Computed values

Mg1 O3 Zn2 (space group I-4m2)
functional: rigid-ion Morse (force field)
cell volume per atom: 12 Å^3/atom

Hf3 Sb1 (space group Pm-3m)
functional: PBEsol
E_form: -0.3 eV atom⁻¹

As4 Ga3 In3 P2 (space group P3m1)
functional: r²SCAN
E_form: -0.4 eV atom⁻¹

Co1 Cu2 Pt6 W3 (space group Cmmm)
functional: HISS
theoretical band gap Eg: 0.0 eV

Cu1 O6 V2 (space group P-1), under uniaxial strain of +0.5% in the [001] direction
functional: MACE-MPA-0+D3(BJ) (machine-learned potential)
remark: without LO-TO splitting
highest phonon wavenumber at q = 0 (without LO–TO splitting): 844 1/cm

Ac1 Na1 Se2 Sr2 Te2 (space group P2/m)
functional: MACE-MPA-0 (machine-learned potential)
bulk elastic modulus: 34 GPa

ScAl3Ga2N6 (space group P3m1)
functional: r²SCAN
remark: without LO-TO splitting
highest phonon wavenumber at q = 0 (without LO–TO splitting): 830 1/cm

Cd1 Pb1 Se2 (space group P3m1)
functional: rVV10
CBM effective mass: 0.12 m_e

Ag1 Bi1 Mg1 (space group C2/m)
functional: PET-OMat-S (machine-learned potential)
cell volume per atom: 25 Å^3/atom

Nb, +1.5% strain along the [001] axis, no transverse cell relaxation
functional: GFN1-xTB (tight binding)
strain energy: 2.647 meV per atom
uniaxial tensile stress (negative in compression): 2.053 GPa

Ge1 S2 (space group I-42d), under uniaxial strain of +2.4% in the [110] direction
functional: MACE-MPA-0 (machine-learned potential)
remark: without LO-TO splitting
highest phonon wavenumber at q = 0 (without LO–TO splitting): 352 1/cm

Ga1 La3 Mg2 (space group P-3m1)
functional: HSE06
remark: without LO-TO splitting
highest phonon wavenumber at q = 0 (without LO–TO splitting): 208 1/cm